When the (100) tetragonal ZnTe surface (P42/mnm, No. 136) (7.4 Å thick layer) is calculated with r²SCAN+SOC (remark: doubtful: it includes the strain energy of another functional's geometry), the surface energy is 0.13 J m-2. In experiments on ZnTe (F-43m), the surface energy is 0.56 J/m² ((110) face, fracture energy, fracture experiments).
We ran DFT (PBEsol) on an oxygen-on-sulfur substitution in triclinic BaAg2SiSTe3 (P1, No. 1) (on 1 of 4 sublattice sites) and found that its a is 6.274 angstrom, its cell parameter along the b axis is 6.692 angstrom, its c-axis length is 6.833 angstrom, its mean nearest-neighbor distance dNN of the dopant site is 1.614 angstrom and its relative change in mean atomic volume is -1.215 %.
When Cs2TaBr2Cl2I2 (Fmmm) is calculated with r2SCAN meta-GGA, the theoretical density is 4.564 g/cc, the mean nearest-neighbor separation is 2.850 angstrom, the a is 10.84 angstrom, the cell parameter along the b axis is 10.90 angstrom, the c-axis length is 11.47 angstrom and the average distance from Cl to the nearest atom is 2.377 angstrom.
We ran HSE06 hybrid DFT on a neutral Ta vacancy in Ta2NbO6 (P42/mnm) (36-atom cell, from the pure elements) (remark: doubtful: it includes the strain energy of another functional's geometry) and found that its defect formation energy is 1.23 eV.
When the (110) cubic Li2ZnSi surface (F-43m, No. 216) (8.5 Å thick layer) is calculated with r2SCAN meta-GGA (remark: doubtful: it includes the strain energy of another functional's geometry), the surface energy is 0.76 J m-2.
We ran EV93 on trigonal CrTiWN3 (P3m1, No. 156) and found that its electronic density of states near the Fermi level (within about 0.4 eV) is 0.534 states/eV per atom.
We ran r2SCAN meta-GGA on a neutral O vacancy (next to 4 Ga) in ZnGa5O8 (I-4m2) (28-atom cell) and found that its electronic density of states near the Fermi level (within about 0.4 eV) is 0.035 states/eV per atom.
When the (001) tetragonal TiNb4C4 surface (I4/m, No. 87) (6.7 Å thick layer) is calculated with DFT (PBEsol) (remark: doubtful), the electronic density of states near the Fermi level (within about 0.2 eV) is 0.394 states/eV per atom.
We ran r²SCAN+SOC on the (001) monoclinic PtAg2 surface (P2/m, No. 10) (12.3 Å thick layer) and found that its surface energy is 1.27 J m-2.
We ran r2SCAN meta-GGA on a neutral silicon-on-germanium antisite defect (next to 1 Si and 3 Sn) in monoclinic ordered Sn0.5Si0.125Ge0.375 (Pm, No. 6) (32-atom host supercell) and found that its mean radial displacement of the defect's first coordination shell (positive outward) is -0.033 angstrom and its max. displacement of host atoms is 0.038 angstrom.
We ran HSE03 on NbSnTeS2Se (Cm) and found that its computed E_gap is 0.00 eV.
When a neutral bromine-site vacancy in orthorhombic BaClBr (Pnma, No. 62) (relative to the pure elements, supercell of 24 atoms) is calculated with SevenNet-l3i5 (machine-learned potential), the defect formation energy is 2.37 eV.
When a palladium-on-copper substitution (site 2 of 2) in tetragonal Cu3In (I4/mmm, No. 139) (on 1 of 24 sublattice sites) is calculated with HSE06 hybrid DFT, the substitution energy is -1.09 eV.
When BaCrO4 (I41/amd) is calculated with AM05, the elastic stiffness c11 is 90.77 GPa, the elastic stiffness c12 is 12.11 GPa, the elastic stiffness c13 is 33.98 GPa, the elastic stiffness c33 is 161.2 GPa and the elastic stiffness c44 is 16.82 GPa.
We ran r²SCAN+rVV10 on a germanium-on-aluminum substitution in Heusler NbCo2Al (on 1 of 8 sublattice sites) and found that its electronic density of states near the Fermi level (within about 0.4 eV) is 0.198 states/eV per atom, its spin polarisation in the vicinity of the Fermi level is 94.26 %, its total magnetic moment per cell is 17 μ_B and its maximum local spin moment is 1.236 μ_B.
When the (100) surface of YbFe2Ge2 (I4/mmm) (5.8 Å film) is calculated with HISS (remark: doubtful: the result may owe much to the strain of another method's geometry), the maximum local spin moment is 2.775 μ_B.